DFT results

optB88-vdW predicts that ordered Ge0.75Si0.25O2 [#148] (+2.4% (0001) biaxial strain) has a theoretical lowest direct band-gap energy E_dir of 1.185 eV.
GW (G₀W₀@PBE) predicts that ordered Sc0.5In0.5N [#123] (under uniaxial strain of +1% in the [110] direction) has a theoretical lowest direct band-gap energy E_dir of 1.183 eV.
BLYP predicts that Ba3 O6 W1 [#148] has a theoretical lowest direct band-gap energy E_dir of 3.135 eV.
GW (G₀W₀@PBE) predicts that KSrI3 [Pm-3m] (at 1.5 GPa) has a theoretical lowest direct band-gap energy E_dir of 5.162 eV.
HSE06 gives ordered Ga0.125Al0.875P [#6] (under uniaxial strain of -2% in the [010] direction) a theoretical lowest direct band-gap energy E_dir of 2.733 eV.
AM05 predicts that ordered BaZr0.5Ti0.5O3 [#99] ((001) in-plane biaxial strain of +3%, no out-of-plane cell relaxation) has a theoretical lowest direct band-gap energy E_dir of 2.308 eV.
GW (G₀W₀@PBEsol) gives In1 O3 Sc1 [#194] a theoretical lowest direct band-gap energy E_dir of 3.627 eV.
PBE0 gives ordered Hg0.5Zn0.5Te [#156] (under uniaxial strain of +1% in the [0001] direction) a theoretical lowest direct band-gap energy E_dir of 1.423 eV.